DFT results

P4/mmm Sr2Nb5O9(001) on C2/m Ni3Sn4(001), fit 2
functional: r²SCAN+rVV10
interfacial work of separation: 1.15 J/m^2
minimum distance across the interface d_min: 2.11 angstrom
contact potential across the interface: -1.13 eV

P21/c Pd7Se2(001) on Cmc21 Bi2GeO5(100)
functional: r²SCAN+rVV10
remark: this method failed a lab check: work of separation
interfacial work of separation: 1.11 J/m^2

tetragonal GeO2 (100) covered by fcc Au (100)
functional: r²SCAN+rVV10
remark: this method failed a lab check: work of separation
interfacial work of separation: 0.547 J/m^2

rhombohedral RbHoSe2 (10-14) covered by rhombohedral CdCl2 (0001)
functional: r²SCAN+rVV10
interfacial work of separation: 0.208 J/m^2
minimum distance across the interface d_min: 3.32 angstrom
interface dipole: -0.0602 eV

α-CdP2 (010) covered by tetragonal Sr3SiO5 (110)
functional: r²SCAN+rVV10
interfacial work of separation: 1.32 J/m^2
minimum distance across the interface d_min: 2.19 angstrom
interface dipole: -1.86 eV

F-43m GaAs(100) on F-43m ZnSe(100), fit 2
functional: r²SCAN+rVV10
interfacial work of separation: 2.50 J/m^2
minimum distance across the interface d_min: 2.39 angstrom
interface dipole: -0.640 eV

Pna21 BiInO3(100) on I4/mcm SrS2(112)
functional: r²SCAN+rVV10
interfacial work of separation: 1.35 J/m^2
minimum distance across the interface d_min: 2.42 angstrom
interface dipole: 0.614 eV

Fm-3m SrF2(111) on R-3m Bi2Se3(0001)
functional: r²SCAN+rVV10
interfacial work of separation: 0.284 J/m^2
minimum distance across the interface d_min: 3.41 angstrom
interface dipole: 0.290 eV

monoclinic As2Se3 (010) covered by monoclinic TaSb2 (001)
functional: r²SCAN+rVV10
remark: this method failed a lab check: work of separation
interfacial work of separation: 1.99 J/m^2

cubic PbTe (100) covered by cubic InAs (110)
functional: r²SCAN+rVV10
interfacial work of separation: 0.346 J/m^2
minimum distance across the interface d_min: 2.96 angstrom
interface dipole: 0.174 eV

cubic BaTe (100) covered by fcc Pt (100)
functional: r²SCAN+rVV10
remark: this method failed a lab check: work of separation
interfacial work of separation: 1.81 J/m^2

Nb (110)–wurtzite-type BeO (11−20) interface
functional: r²SCAN+rVV10
remark: this method failed a lab check: a work of adhesion's change between two substrates
interfacial work of separation: 1.31 J/m^2
W_adh (upper limit 2 × metal surface energy): 1.31 J/m^2
equilibrium contact angle: 118 °